We ran r²SCAN on Au₄SnP₁₀ in R3m and found that its mass density is 6.88 g/cm^3, its ΔE vs. competing phases is 1 meV per atom, its cohesive energy is 3.52 eV/atom and its density of states at the Fermi level is 0.03 per eV per atom.
When a C interstitial in monoclinic hafnium oxide is calculated with r²SCAN, against HSE06's band edges, the E_C − E_D is 2.16 eV and the distance of the deepest charge transition level from the closer band edge is 2.39 eV.